Computed values

SevenNet-l3i5 (machine-learned potential) predicts that Nb4InC3 (space group P6_3/mmc) (uniaxial strain ε = -0.8% along [0001]) has a strain-induced change in total energy of 0.782 meV/atom and a stress along the uniaxial loading direction (positive for tension) of -2.294 GPa.

rSCAN gives a sheet of AgBiPCl (+1% biaxial strain in its plane) a strain-induced change in total energy of 0.820 meV/atom and an average in-plane stress (tensile positive) of 0.522 N/m.

TPSS gives WMoO6 (space group P4/n) (+1.5% biaxial strain in (001), no Poisson relaxation) a strain-induced change in total energy of 1.305 meV/atom and a direction-averaged in-plane stress σip (positive for tension) of 2.978 GPa.

PBE+D3(BJ) predicts that 1T-SnSe2 (under biaxial strain of -2% in the (0001) plane) has a strain-induced change in total energy of 7.909 meV/atom and a direction-averaged in-plane stress σip (positive for tension) of -2.499 GPa.

DFT (PBEsol) gives Sc2InGaSe6 (space group R3) (under biaxial strain of +1% in the (0001) plane) a strain-induced change in total energy of 1.505 meV/atom and a direction-averaged in-plane stress σip (positive for tension) of 1.071 GPa.

DFT (PBEsol) predicts that NaH (space group Fm-3m) (uniaxial strain ε = -2.4% along [001]) has a strain-induced change in total energy of 1.207 meV/atom and a stress along the uniaxial loading direction (positive for tension) of -1.138 GPa.

DFT-LDA gives Au2SrSnO4 (space group P-3m1) (+1.2% biaxial strain in the (10-10) plane) a strain-induced change in total energy of 2.293 meV/atom and a direction-averaged in-plane stress σip (positive for tension) of 1.833 GPa.

GFN1-xTB (tight binding) gives Ga5AlN6 (space group P3m1) (under biaxial strain of -2.4% in the (10-10) plane) a strain-induced change in total energy of 9.486 meV/atom and a direction-averaged in-plane stress σip (positive for tension) of -5.048 GPa.

DFT (PBEsol) predicts that Ti2Ta2Co5Ni (space group P4mm) (+2% strain along the [001] axis, no transverse cell relaxation) (remark: doubtful) has a strain-induced change in total energy of 4.187 meV/atom.

CHGNet 0.3.0 (machine-learned potential) predicts that 4H-Ge (space group P6_3/mmc) (under biaxial strain of +1.5% in the (0001) plane) has a strain-induced change in total energy of 0.588 meV/atom and a direction-averaged in-plane stress σip (positive for tension) of 0.232 GPa.

DFT (PBE) predicts that In7GaAsSb7 (space group R3m) (uniaxial strain ε = +2.4% along [0001]) has a strain-induced change in total energy of 4.007 meV/atom and a stress along the uniaxial loading direction (positive for tension) of 1.544 GPa.

PET-OMat-S (machine-learned potential) gives Na9Sn4 (space group Cmcm) (sheared by +3% between the [010] and [001] axes) a strain-induced change in total energy of 0.599 meV/atom and a stress in shear of 0.222 GPa.